DFT results

B2 CoFe (Pm-3m), (110) surface, 6.0 Å film | DFT-PBE | N(E) within ~0.2 eV of E_F 0.782 states/eV per atom | spin polarization near the Fermi level -54.59 % | largest atomic spin magnetic moment 2.884 μB
TiTaRe2 (Fm-3m), (110) surface, 6.7 Å film | DFT (LDA) | N(E) within ~0.2 eV of E_F 1.181 states/eV per atom
NbMoSe4 (Cm, No. 8) | r²SCAN+rVV10 | N(E) within ~0.2 eV of E_F 0.515 states/eV per atom
HfZrSe4 (R-3m) | DFT-r2SCAN | N(E) within ~0.2 eV of E_F 0.267 states/eV per atom
RuNiAl2 (P4/mmm, No. 123) | DFT-PBE | N(E) within ~0.2 eV of E_F 0.344 states/eV per atom | Fermi-surface average of v_F 5.354 10⁵ m/s
SnMoS2Se2 (Pm, No. 6) | DFT-PBEsol | N(E) within ~0.2 eV of E_F 0.371 states/eV per atom
B27-titanium monoboride, (001) surface plane, 9.1 Å film | DFT-PBE | N(E) within ~0.2 eV of E_F 0.716 states/eV per atom
PtPdGeSi (Pmc2_1, No. 26), (010) surface plane, 6.1 Å film | revPBE | N(E) within ~0.2 eV of E_F 0.435 states/eV per atom
RhCo2Pt3 (P4/mmm), (101) surface, 10.6 Å film | DFT (LDA) | N(E) within ~0.2 eV of E_F 1.563 states/eV per atom | spin polarization near the Fermi level -25.65 % | largest atomic spin magnetic moment 2.002 μB
MoNi, (001) surface slab, about 11 Å thick ({001} on the underlying tetragonal axes), with Nb for the outermost Mo | DFT-PBE | N(E) within ~0.2 eV of E_F 1.196 states/eV per atom | spin polarization near the Fermi level 0.44 % | largest atomic spin magnetic moment 0.027 μB
columbium carbide (F-43m, No. 216), (110) surface plane, 6.8 Å film | revPBE | N(E) within ~0.2 eV of E_F 0.315 states/eV per atom
CoNi2Al3 (P2_1/m, No. 11), (010) surface plane, 8.0 Å film | DFT-PBEsol | N(E) within ~0.2 eV of E_F 0.536 states/eV per atom